tetragonal AgSbF4 [#123] by HSE06 => optical absorption threshold at 10 per micron 5.430 eV, reflectance R at λ = 589 nm 7.350 %, refractive index at 589 nm 1.744, k at 589 nm 0.000, refractive index at 193 nm 1.925, k at 193 nm 0.860
orthorhombic ZnSr2PSb [#36], at 4 GPa by EV93 => optical absorption threshold at 10 per micron 1.891 eV, reflectance R at λ = 589 nm 36.88 %, refractive index at 589 nm 3.973, k at 589 nm 0.667, refractive index at 193 nm 1.277, k at 193 nm 1.892
BaF2 [P63/mmc], at 16 GPa by r2SCAN+D3(BJ) => optical absorption threshold at 10 per micron 8.118 eV, reflectance R at λ = 589 nm 6.784 %, refractive index at 589 nm 1.704, k at 589 nm 0.000, refractive index at 193 nm 1.867, k at 193 nm 0.000; vs lab value: BaF2 (phase not stated) at ambient pressure: refractive index = 1.4741 (cubic)
SnTe [P63/mmc], started as wurtzite by PBEsol => optical absorption threshold at 10 per micron 0.762 eV, reflectance R at λ = 589 nm 50.22 %, refractive index at 589 nm 3.375, k at 589 nm 2.825, refractive index at 193 nm 1.350, k at 193 nm 1.918; vs lab value: SnTe (rock salt, Fm-3m): refractive index = 6.5 (300 K)
IrSnTe [P21/c] by HSE06 => optical absorption threshold at 10 per micron 1.519 eV, reflectance R at λ = 589 nm 45.84 %, refractive index at 589 nm 4.713, k at 589 nm 1.474, refractive index at 193 nm 1.553, k at 193 nm 2.629
K2Li4SbAs [Pmm2], +2.25% biaxial strain in the (001) plane, other dimensions held by r2SCAN => optical absorption threshold at 10 per micron 2.456 eV, reflectance R at λ = 589 nm 25.02 %, refractive index at 589 nm 2.992, k at 589 nm 0.160, refractive index at 193 nm 0.880, k at 193 nm 1.433
BaCa3O12 [C2] by r2SCAN0 => optical absorption threshold at 10 per micron 6.503 eV, reflectance R at λ = 589 nm 6.165 %, refractive index at 589 nm 1.661, k at 589 nm 0.000, refractive index at 193 nm 1.921, k at 193 nm 0.131
rhombohedral TaLaSn2O6 [#148] by HSE06 => optical absorption threshold at 10 per micron 3.885 eV, reflectance R at λ = 589 nm 15.37 %, refractive index at 589 nm 2.289, k at 589 nm 0.000, refractive index at 193 nm 2.580, k at 193 nm 1.213
β-beryllium oxide, +2% biaxial strain in the (100) plane by mBEEF => optical absorption threshold at 10 per micron 8.865 eV, reflectance R at λ = 589 nm 6.048 %, refractive index at 589 nm 1.652, k at 589 nm 0.000, refractive index at 193 nm 1.775, k at 193 nm 0.000; vs lab value: unstrained BeO (bromellite, P63mc): refractive index = 1.728 (single crystal, birefringent)
monoclinic Al2SeSCl2 [#6], +2.4% uniaxial strain along [010], other dimensions held by MN12-SX => optical absorption threshold at 10 per micron 5.529 eV, reflectance R at λ = 589 nm 10.82 %, refractive index at 589 nm 1.981, k at 589 nm 0.000, refractive index at 193 nm 2.870, k at 193 nm 0.499
tetragonal ZnNa2SiSe4 [#121], on the lattice of Na2CdSiSe4 by HSE06 => optical absorption threshold at 10 per micron 3.483 eV, reflectance R at λ = 589 nm 15.46 %, refractive index at 589 nm 2.296, k at 589 nm 0.005, refractive index at 193 nm 2.168, k at 193 nm 1.197
monoclinic ZnBe3S3Te [#6] by r2SCAN => optical absorption threshold at 10 per micron 4.080 eV, reflectance R at λ = 589 nm 19.83 %, refractive index at 589 nm 2.606, k at 589 nm 0.003, refractive index at 193 nm 3.379, k at 193 nm 2.177
tetragonal ZnCdTe2 [#115] by PBEsol => optical absorption threshold at 10 per micron 2.184 eV, reflectance R at λ = 589 nm 32.87 %, refractive index at 589 nm 3.643, k at 589 nm 0.390, refractive index at 193 nm 1.173, k at 193 nm 2.296
trigonal SnHf2S4Se2 [#156], -0.75% biaxial strain in the (0001) plane by r2SCANh => optical absorption threshold at 10 per micron 2.619 eV, reflectance R at λ = 589 nm 27.54 %, refractive index at 589 nm 3.209, k at 589 nm 0.009, refractive index at 193 nm 2.589, k at 193 nm 1.722
monoclinic PbBa4SeI2 [#10], -4.5% biaxial strain in the (001) plane by TASK => optical absorption threshold at 10 per micron 1.696 eV, reflectance R at λ = 589 nm 20.10 %, refractive index at 589 nm 2.385, k at 589 nm 0.695, refractive index at 193 nm 1.786, k at 193 nm 0.715
tetragonal AlCs2H4F [#123] by PBEsol => optical absorption threshold at 10 per micron 4.191 eV, reflectance R at λ = 589 nm 8.926 %, refractive index at 589 nm 1.852, k at 589 nm 0.000, refractive index at 193 nm 2.005, k at 193 nm 0.748